Calculated properties

crystal, space group, system, functional, remark, result
ScIn₃GaN₅, R3m, "-2.25% biaxial strain in the (0001) plane, other dimensions held", PET-MAD-S 1.6+D3(BJ) (machine-learned potential), -, lowest Γ-point phonon frequency excluding acoustic modes (imaginary reported as negative) 47.25 cm-1
GaAl₃AsSb₃, Amm2, -, rev-vdW-DF2, without LO-TO splitting, ω_max(Γ) 337 cm-1
Sr2ScNbO6, Fm-3m, -, HSE06, -, calculated bandgap energy 4.33 eV
Ni₂In, Fd3̄m, -, r²SCAN, without LO-TO splitting, ω_max(Γ) 329 cm-1